Simulation summary

According to r²SCAN, In6SbO12 (#148) has an average QTAIM charge of In of 2.00 e, an average QTAIM charge of Sb of 3.06 e and an average QTAIM charge of O of -1.25 e.

At the r²SCAN+U level, ZnNiP2O7 (#14) shows an average QTAIM charge of Zn of 1.45 e, an average QTAIM charge of Ni of 1.45 e, an average QTAIM charge of P of 3.89 e and an average QTAIM charge of O of -1.53 e.

At the r²SCAN level, Hf2Rh2Au (#127) shows an average QTAIM charge of Hf of 1.73 e, an average QTAIM charge of Rh of -1.34 e and an average QTAIM charge of Au of -0.78 e.

At the r²SCAN+rVV10 level, Rb2Cd2Se2S (C2/m) shows an average QTAIM charge of Rb of 0.81 e, an average QTAIM charge of Cd of 0.79 e, an average QTAIM charge of Se of -1.01 e and an average QTAIM charge of S of -1.18 e.

At the r²SCAN level, ScFeSi (#139) shows an average QTAIM charge of Sc of 1.50 e, an average QTAIM charge of Fe of -0.05 e and an average QTAIM charge of Si of -1.44 e.

According to r²SCAN, KF (Fm-3m) has an average QTAIM charge of K of 0.87 e and an average QTAIM charge of F of -0.87 e.

According to r²SCAN+U, BaFe2F7 (#2) has an average QTAIM charge of Ba of 1.77 e, an average QTAIM charge of Fe of 1.86 e and an average QTAIM charge of F of -0.78 e.

According to r²SCAN+rVV10, YSnBi (#63) has an average QTAIM charge of Y of 1.58 e, an average QTAIM charge of Sn of -1.02 e and an average QTAIM charge of Bi of -0.56 e.

According to r²SCAN, BaMgAu2 (#62) has an average QTAIM charge of Ba of 1.32 e, an average QTAIM charge of Mg of 1.49 e and an average QTAIM charge of Au of -1.41 e.

According to r²SCAN, cubic antiperovskite Na3OI has an average QTAIM charge of Na of 0.84 e, an average QTAIM charge of O of -1.62 e and an average QTAIM charge of I of -0.91 e.

At the r²SCAN level, Ta5AlGe2 (#140) shows an average QTAIM charge of Ta of 0.50 e, an average QTAIM charge of Al of -0.04 e and an average QTAIM charge of Ge of -1.22 e.

At the r²SCAN level, NaNO (P21/c) shows an average QTAIM charge of Na of 0.89 e, an average QTAIM charge of N of -0.04 e and an average QTAIM charge of O of -0.84 e.